We ran transition-state theory on rev-vdW-DF2//r2SCAN+rVV10 (no better than guessing on published processes) on the initial uptake of tetrakis(dimethylamido)zirconium after the inhibitor acetylacetone (enol) (100 Pa; a full layer wherever it stays) on clean W(110) vs. amorphous SiO2 with 4.1 OH/nm² (precursor supplied at 10 Pa) (remark: this method missed its lab check on sticking probabilities; first steps on ideal surfaces, not a film's selectivity; one patch of a glass that a learned potential made; the slab has a lower form; this approach missed its lab check on selectivity; uptake on SiO2 may be too high; uptake on W(110) may be too high) and found that its log10 of the uptake rate on W(110) over that on SiO2 (150 °C) is -26.1, its log10 of the uptake rate on W(110) over that on SiO2 (250 °C) is -23.2 and its log10 of the uptake rate on W(110) over that on SiO2 (350 °C) is -21.2.